First-principles data

Calculations on the aqueous cleavage of the Si-Si bond of SiH(OSiH3)2-SiH3 (a cluster model of silicon's native oxide) by HF with H3O⁺ (3 further explicit waters, etchant at 1 mol/L, its parts already together, associative path) with PBE0-D3(BJ)/SMD//B3LYP-D4 (remark: this method missed its lab check) yield an overall free-energy barrier ΔG‡ (25 °C, largest climb from the reactants or any earlier minimum) of 125.0 kJ/mol and a common logarithm of the transition-state theory (TST) rate per bond per second with 1 molar pre-associated etchant at 25 °C of -9.1.
With HISS, we obtain for a Pb-on-Ga substitution (Pb_Ga) in β-gallium(III) oxide [No. 12] (on the Ga site with 6 O neighbours at a mean 2.00 Å, net spin 1 μB at charge 0 and 0 μB at charge -1) (remark: one charge is never the lowest (negative U); such barriers missed their lab check, and real ones can be far lower) a classical barrier to electron trapping by the defect in charge state 0, from configuration-coordinate curves of 0.01 eV and a nonradiative electron capture barrier in the Marcus approximation, charge state 0 before capture of 0.01 eV.
Calculations on the reaction Si3H8(g) → Si3H7* + H* (dissociative adsorption) at the two atoms of one dimer (bare Ge and bare Ge) on Ge(001)-(2×1):H surface, apart from the reacting sites (2.56 nm² cell) with transition-state theory on HSE06-D3(BJ)//r²SCAN+rVV10 (remark: r2SCAN+rVV10 missed its lab check on barriers) yield a log10 of the rate in s⁻¹ per unoccupied site for gas-phase reactant at 1 Torr crossing the barrier at 300 °C of 2.9, a log10 of the rate in s⁻¹ per unoccupied site for gas-phase reactant at 1 Torr crossing the barrier at 400 °C of 2.5, a log10 of the rate in s⁻¹ per unoccupied site for gas-phase reactant at 1 Torr crossing the barrier at 500 °C of 2.2, a log10 of the surface reaction rate constant in s⁻¹, starting from the adsorbed state, at 300 °C of 8.1, a log10 of the surface reaction rate constant in s⁻¹, starting from the adsorbed state, at 400 °C of 8.6 and a log10 of the surface reaction rate constant in s⁻¹, starting from the adsorbed state, at 500 °C of 9.1.
Calculations on a surface Al atom (bonded to 9 Al, and to F of the adsorbate; 0.2 Å above the adsorbate-free surface's top heavy atom; one of 2 alike) beside the adsorbed product of the step WF5* → WF4* + F* (earlier: WF6 dissociates at its bond to F) on bare Al(111) slab (coverage 0.91 per nm²) with r²SCAN on r²SCAN+rVV10 geometries (remark: not fully relaxed in its magnetic state; may be in another magnetic state; the product may have lower forms) yield an Al Bader charge (ground state) of 0.81 e, a Bader charge on Al in the core-hole state, including the charge of the hole of -0.51 e and a range of initial-state Al 2p3/2 core-level shifts among like atoms (max − min) of 0.16 eV.
Calculations on the reaction Al(N(CH3)2)F* → Al(N(CH3)2)* + F* on Al/Ru-terminated RuAl(110) with RPBE//rev-vdW-DF2 (remark: this method puts whole depositions too far uphill) yield a surface reaction energy ΔE, each adsorbate in its own cell of 0.72 eV.
Calculations on the reaction Mo((CH3)3CN)2(HN(CH3)2)(NH)* → Mo((CH3)3CN)2(NH)* + HN(CH3)2* on Mo/N-terminated β-Mo2N(001) with harmonic transition-state theory on RPBE//rev-vdW-DF2 yield a 200 °C forward rate constant, log10(k/s⁻¹) of 9.7, a 300 °C forward rate constant, log10(k/s⁻¹) of 10.3 and a 400 °C forward rate constant, log10(k/s⁻¹) of 10.7.
Calculations on (Mg, Hf) co-doped layered hexagonal AlN with 8.33% Mg and 8.33% Hf on the cation sites, layers held flat (clamped to the wurtzite phase's (0001) plane at 0% biaxial strain, one quasi-random Al40Mg4Hf4N48 cell) with DFT-PBEsol (remark: not checked against measurements) yield an a lattice parameter of 3.180 Å and a unit-cell edge c of 4.464 Å.
With r²SCAN with HSE06 band edges, we obtain for C at an interstitial site (Cᵢ) in hafnia (HfO₂) [No. 137] (remark: a lower state may be missing) a minimum stable charge state of -2 e.
With DFT-r2SCAN, we obtain for an added argon atom in amorphous Ta₃₆Si₁₄N₅₀ (in one cell, at the most stable site, with nearby atoms N 2.69, Ta 2.72, Ta 2.75, N 2.78, N 2.88, N 2.88, Ta 3.11, Ta 3.38 Å away) (remark: a most stable site has a host atom moved to another place, and a lower one may have been missed; a learned potential made the glass) an atoms-in-molecules (AIM) net charge on the Ar atom of -0.08 e, an approximate volume change per added Ar atom of 16.5 Å³ and a Δr_max over all host atoms (found for N) of 2.53 Å.
With rev-vdW-DF2, we obtain for SiH₃SiH₂SiH₂ on Si-terminated CoSi₂(111) with 1.3 iPr-amd nm⁻² preadsorbed (1.49 nm² cell, iPr-amd: N,N'-diisopropylacetamidinate) (remark: this method missed its lab check on clean surfaces; a pose with a barely broken bond is lower; an adsorbed state may be short-lived; the clean surface was searched harder than the layer; the clean surface's cell may differ in width) a change in E_ads with respect to the pristine surface (positive = less strongly bound) of 0.19 eV.
With PBEsol + non-self-consistent spin-orbit coupling on rescaled r²SCAN geometries, we obtain for a free-standing 1.3 nm thick (0001) film of TaN [P-6m2] (9 atomic layers, both faces Ta-terminated, with 6.7 H atoms/nm² adsorbed in an ordered layer on the top face, 300 K, current along [11-20]) (remark: not checked against measurements; a slightly lower magnetic state may exist; for the clean film: functionals differ widely on its moments) a ballistic conductance relative to the clean film along the same crystal direction of 0.611.
With DFT-PBEsol, we obtain for wurtzite Al0.75Sc0.25N with As on 2.08% of the anion sites (stress-free, one quasi-random Al36Sc12N47As cell, lowest unconstrained path found for polarization reversal in 48 formula units) (remark: not checked against measurements) a barrier height for polarization switching of 65.6 meV per formula unit.
Calculations on a Zn atom (bonded to 3 O; to 4 O without the defect; 3.68 Å from the defect) at interstitial H (charge -1; as a hydroxyl; nearest metals Ga at 2.5 Å, Zn at 2.5 Å, Zn at 2.5 Å, Ga at 3.0 Å and Ga at 3.0 Å) in amorphous Ga-Zn oxide (Ga:Zn = 2:1) with DFT-r2SCAN (remark: such values missed their lab check; a learned potential made the glass; metals trap two of the electrons; includes a lasting rearrangement of the glass) yield a ⁶⁷Zn C_Q of 51.2 MHz and an EFG asymmetry parameter η of 0.66.
With DFT-r2SCAN, we obtain for an O atom (bonded to 3 Ga and 1 Zn; 3.03 Å from the defect) at interstitial H (charge -1; as a hydroxyl; nearest metals Ga at 2.4 Å, Ga at 2.6 Å, Zn at 2.7 Å, Ga at 3.0 Å and Ga at 3.2 Å) in amorphous Ga-Zn oxide (Ga:Zn = 5:1) (remark: such values missed their lab check; a learned potential made the glass; metals trap two of the electrons; includes a lasting rearrangement of the glass) a NQCC C_Q for ¹⁷O of -3.46 MHz and an EFG asymmetry parameter η of 0.77.
With r²SCAN on HSE06 geometries, we obtain for Cl on C's site next to Sc on Si's site in 4H-SiC [P63mc] (4H polytype, charge -1, spin 1/2, on the hexagonal site of C and the quasi-cubic site of Si, about C1 symmetry, nucleus: Si with 3 C at 1.83 to 1.84 Å, 1 Cl at 2.38 Å and 3 Si at 2.63 to 2.64 Å, with the most spin) (remark: the isotropic part lacks core polarization) a ²⁹Si a_iso of -117 MHz and a ²⁹Si anisotropic hyperfine parameter b (with A∥ = a + 2b) of -43.3 MHz.
With r²SCAN on HSE06 geometries, we obtain for a F-on-N substitution next to a P-on-N substitution (F_N–P_N) in gallium(III) nitride (GaN) (charge +1, spin 1/2, about C1 symmetry, nucleus: Ga with 4 N at 1.93 to 1.95 Å, 5.17 Å from the atom with the most spin) (remark: this charge is never the stable one; the isotropic part lacks core polarization; in a test radical the isotropic part was over 25% off the all-electron value) an isotropic hyperfine parameter a(⁶⁹Ga) of 50.9 MHz and a dipolar hyperfine coupling T(⁶⁹Ga) (A∥ = A_iso + 2T) of 3.15 MHz.
Calculations on the surface reaction AlH(CH₃)₂(ads) + NiCl₂(ads) → AlH(CH₃)₂Cl(ads) + NiCl(ads) on Al-terminated NiAl(100) with rev-vdW-DF2 yield a r(Ni···Cl) of the scissile bond in the transition structure of 3.06 Å, a length of the forming Al-Cl bond in the transition state of 3.72 Å, a TS imaginary mode frequency with a frozen slab (absolute value) of 65 cm⁻¹, a net QTAIM charge on the adsorbate in the transition state of -3.61 e and a ZPE correction to the forward barrier of 0.00 eV.
With a collision-limit estimate on r²SCAN-D4//PBE0-D3(BJ) with Lindemann falloff, we obtain for the gas-phase reaction CH3C(CH3)NCHCH2 → CH3C(CH3)N + CH2CH (remark: not checked against measurements) a log10 of the upper limit to the rate constant in s⁻¹ at 300 °C in 100 Pa of N₂ of -11.6.
With TASK on r²SCAN+rVV10 geometries, we obtain for a shorted capacitor of polar (Pca21) ZrO2 (001) between W(110) electrodes (8 cation planes thick, bcc W strained to fit the film, abrupt single-domain model, polarization counted from cubic fluorite, with 1/2 H added for each outermost cation at its top interface) (remark: not checked against measurements; such voltages were far off in lab checks, mostly with the wrong sign) an internal bias voltage at zero displacement field (top minus bottom electron barrier height) of -0.11 V.
Calculations on the surface reaction Ir(CH₂CHCH₂)(CO)₃(ads) → Ir(CH₂CHCH₂)(CO)₂(ads) + CO(ads) on Ir(211) at an initial CO coverage of 7.7 nm⁻² (1.82 nm² cell) with rev-vdW-DF2 (remark: this method missed its lab check on clean surfaces' barriers; an adsorbed state may be short-lived; it may split as it lands) yield an Ea from the adsorbed reactant of 0.07 eV.
With r²SCAN+rVV10, we obtain for the reaction HCl(g) → HCl(surface, split or whole) on HCl-dosed m-WO₃(001), initially clean, at an uptake of 1.8 HCl nm⁻² (1.08 nm² cell) (remark: not checked against measurements) an avg. reaction energy, zero to current coverage of -0.92 eV and an average ΔE of reaction over the coverage range from 0.9 per nm² to the present coverage of -1.13 eV.
With DFT-r2SCAN, we obtain for an extra Au atom in amorphous InGaZnO4 (charge +2, mean over cells' lowest sites) (remark: this method missed its lab check; a learned potential made the glass; charge or spin leaves the guest in some cells) a minimum interatomic distance to Au of 2.03 Å.
With r²SCAN ΔSCF on r²SCAN+rVV10 geometries, we obtain for an N atom (in C10H24N3W; bonded to C and W, and to Mo of the surface) of reacted W(NtBu)2(NMe2)2 (split into C10H24N3W (on Mo) and C2H6N (on Mo)) on bare Mo(110) slab (coverage 0.65 per nm²) (remark: not checked against measurements; other products may be lower) a core-level N 1s binding-energy shift (relative to N bonded to C and W in gaseous W(NtBu)2(NMe2)2, after adding the adsorbate-free surface's work function) of -0.14 eV, an initial-state part of the N 1s shift (relative to N bonded to C and W in gaseous W(NtBu)2(NMe2)2, after adding the adsorbate-free surface's work function) of 2.09 eV and a final-state (screening) part of the N 1s shift (relative to N bonded to C and W in gaseous W(NtBu)2(NMe2)2, after adding the adsorbate-free surface's work function) of -2.23 eV.
Calculations on the gas-phase reaction Rh(iPr-amd)(CO)2 + NH3 → Rh(NH2)(CO)2 + HiPr-amd (iPr-amd: N,N'-diisopropylacetamidinato) with PBE0-D3(BJ) (remark: not checked against measurements) yield a molar reaction entropy Δ_rS_m at 298 K and 1 bar of 56 J/(mol K).
With DD-PBE0 on HSE06 geometries, we obtain for a Ga-on-In substitution next to a Mo-on-In substitution (Ga_In–Mo_In) in c-indium(III) oxide (charge +1, spin 1, on the In site with 6 O at a mean 2.18 Å and the In site with 6 O at a mean 2.19 Å, about C1 symmetry, nucleus: Mo with 6 O at 2.00 to 2.17 Å, part of the defect and with the most spin) (remark: transition-metal guests' couplings missed their lab check; the orbital term is left out, and may be large) an isotropic ⁹⁵Mo hyperfine coupling a of 85.8 MHz and an anisotropic ⁹⁵Mo hyperfine constant b (A∥ = a + 2b) of -10.2 MHz.
With DFT-HSE06, we obtain for In adatom on a freestanding 1T-phase PtS₂ monolayer (remark: a hybrid suits the metal reservoir poorly; not checked against measurements) a formation energy in the neutral charge state (μ_In from bulk In) of 0.79 eV.
With HSE06 on r²SCAN geometries, we obtain for an O atom (bonded to 2 In and 1 Ga; 3.29 Å from the defect) at an O vacancy holding one H (charge -1; as H on metal; the missing O was bonded to 2 In and 2 Ga; nearest metals In at 1.6 Å, In at 2.1 Å, Ga at 2.2 Å, Ga at 2.3 Å and Zn at 3.4 Å) in amorphous In-Ga-Zn-O (In:Ga:Zn = 2:3:1) (remark: such values missed their lab check; a learned potential made the glass; metals trap two of the electrons, and in HSE06 such forms are almost never as stable as charge +1) a NQCC C_Q for ¹⁷O of 4.10 MHz.
With HSE06 on r²SCAN+rVV10 geometries, we obtain for polar o-ZrO₂ with 6.25% of the cations replaced by Nd and 1.56% of the O sites left vacant as compensation (clamped to the polar phase's (111) plane at 0% biaxial strain, in its own lowest orientation, one quasi-random Zr30Nd2O63 cell) (remark: not checked against measurements; 4f levels left out) an energy of the highest filled state with respect to the polar Pca2_1 film's, with the anions as the alignment reference of 0.00 eV and an E_CBM − E_CBM(polar Pca21 film), aligned at the anions of 0.00 eV.
Calculations on a N-on-O substitution next to a Ti-on-Zr substitution (N_O–Ti_Zr) in m-zirconium dioxide (charge +2, spin 1/2, on the O site with 3 Zr at a mean 2.09 Å, about C1 symmetry) with DD-PBE0 on HSE06 geometries yield a net spin magnetization summed over all N sites of 0.78 electrons, a net spin magnetization summed over all O sites of 0.24 electrons, a net spin magnetization summed over all Ti sites of -0.03 electrons and a net spin magnetization summed over all Zr sites of 0.02 electrons.
With DFT-r2SCAN, we obtain for an O atom (bonded to 3 In and 1 Zn; 3.99 Å from the defect) at an O vacancy holding one H (charge -1; as H on metal; the missing O was bonded to 4 In; nearest metals In at 1.7 Å, In at 2.4 Å, In at 2.4 Å, In at 2.8 Å and Zn at 3.4 Å) in amorphous In-Zn oxide (In:Zn = 5:1) (remark: such values missed their lab check; a learned potential made the glass; metals trap two of the electrons, and in HSE06 such forms are almost never as stable as charge +1) a NQCC C_Q for ¹⁷O of 1.78 MHz and an EFG asymmetry parameter η of 0.84.
Calculations on an O atom (bonded to 4 Zn; 3.54 Å from the defect) at an O vacancy holding one H (charge +1; as H on metal; the missing O was bonded to 4 Zn; nearest metals Zn at 1.9 Å, Zn at 1.9 Å, Zn at 2.1 Å, Zn at 2.6 Å and Zn at 3.2 Å) in a-InZnO (In:Zn = 1:5) with DFT-r2SCAN (remark: not checked against measurements; a learned potential made the glass; without the cell's charged background, about 0.2 eV higher per unit of positive charge; with the core hole its sign may differ) yield an O 1s binding energy shift without final-state effects, relative to the O average in the defect-free film of -0.32 eV and an initial-state ΔBE(O 1s) vs. the same atom without the defect of 0.12 eV.
Calculations on the reaction Ti(tfac)3* + Htfac(g) → Ti(tfac)4* + H* (on O) (tfac = trifluoroacetylacetonate) at a top Ti atom (originally bonded to 5 O) on bare rutile TiO2(110) (1.15 nm² cell) with rev-vdW-DF2//r²SCAN+rVV10 (remark: not checked against measurements; a state may be metastable; crowded by its periodic images; sensitive to the slab's thickness) yield a ΔE_uptake of the ligand of -0.69 eV.